We ran HSE06 hybrid DFT on a neutral Ba interstitial in Ba2CaAu3Sn4 [P-4m2] (30-atom cell) and found that its density of electronic states g(E) within roughly 0.4 eV on either side of the Fermi level is 0.337 states/eV per atom.